1. Cd2Zn2S3Se in P3m1: MACE-MPA-0 (machine-learned potential) Voigt–Reuss–Hill shear modulus 18.75 GPa, Young's modulus (Voigt–Reuss–Hill average) 50.35 GPa, C11 78.73 GPa, C12 40.78 GPa, C13 34.78 GPa, C33 104.3 GPa